DFT results

crystal	system	functional	remark	overall energy of reaction per atom etched [eV]
α-AlF₃(011̄2) with a single AlF₃ ad-unit	reaction Al* + 3 F* + TMEDA(g) → AlF3(TMEDA)(g) (TMEDA = tetramethylethylenediamine) at the added Al atom (originally bonded to 5 F), 1.92 nm² cell	r2SCAN+rVV10	not checked against measurements	1.21